First-principles data

According to r2SCAN+rVV10, W(110) slab, initially bare, with Cl surface coverage of 14.2 atoms per square nanometre (0.85 nm² cell) (remark: a rebuilt layer, which a real surface needn't reach; from a provisional projection) has a mean Cl-W ICOHP for added Cl bonded to 3 W of -2.31 eV and a ⟨ICOBI⟩(Cl–W), added Cl, CN_W = 3 of 0.32.